DFT results

Formula  Symmetry  System  lab value  Theory  Result
Ta8Nb3W2  P-1  (-211) surface  -  DFT-r2SCAN  work function Φ 4.8 eV
MnAl15W8O48  C2  -  -  DFT-HSE06  volume per atom 9 Å^3/atom
SnGe2As3  C2/m  -  -  r²SCAN+rVV10  elastic shear modulus 22 GPa; Young's modulus 54 GPa
PtIn15Se16S8  Cm  -  -  r²SCAN+rVV10  ΔEf -0.6 eV/atom
Ba5Sc6O14(110)  Cmc21  -  -  DFT-r2SCAN  surface energy 0.9 J/m^2
B3 AlAs  -  -  formation enthalpy -116.3 kJ/mol (298.15 K)  r²SCANh  ΔEf -0.7 eV/atom
Ag2MgSiTe4  I-42m  (102) surface  -  r²SCAN+rVV10  surface energy 0.4 J/m^2
LaNdZr2O7  Imma  -  -  DFT-r2SCAN  volume per atom 14 Å^3/atom
Ca3AlAs3  Pnma  -  -  DFT-HSE06  calculated Eg 1.4 eV
TaNi2Ru(110)  Cmcm  -  -  DFT-r2SCAN  work function Φ 4.8 eV
LiSc3Se4  I4/mmm  -  -  r²SCAN+rVV10  volume per atom 20 Å^3/atom
inverse Heusler Mn2CoSi(110)  -  slab: large  -  RPBE  energy of carbon adsorption with the revised Perdew–Burke–Ernzerhof (RPBE) functional 1.58 eV; energy of oxygen adsorption with the revised Perdew–Burke–Ernzerhof (RPBE) functional -0.74 eV; carbon adsorption energy minus oxygen adsorption energy calculated with the RPBE functional 2.324 eV
DyNiRh  Imma  -  -  DFT-r2SCAN  volume per atom 16 Å^3/atom
NaCu5Br12(1-12)  P-1  -  -  r²SCAN+rVV10  surface energy 0.2 J/m^2
Ti3N2  R-3c  beryllium interstitial  -  DFT-r2SCAN  Eb of one added Be atom -1.70 eV; volume occupied by a single inserted Be atom 6.4 Å³; net cell magnetic moment change ΔM for one added Be atom 0.00 Bohr magnetons
Li2TiSiO5(101)  P4/nmm  -  -  DFT-r2SCAN  surface energy 0.9 J/m^2